DFT results

AlB2-type yttrium disilicide (applied [1-100]–[11-20] shear of +1.12%) was studied in PET-OMat-S (machine-learned potential), where its strain-induced change in total energy equals 0.017 meV/atom and its τ_shear equals 0.014 GPa. UMn2Ge2 (uranium manganese germanide) (space group I4/mmm) (+2.4% (001) biaxial strain) was studied in DFT-r2SCAN (remark: doubtful), where its strain-induced change in total energy equals 9.748 meV/atom and its mean in-plane stress (negative in compression) equals 3.418 GPa.